{"compound": "chalcopyrite ZnSiP2", "system": "(110) surface plane, film thickness 7.6 Å", "method": "DFT-LDA", "ionization potential [eV]": 5.7}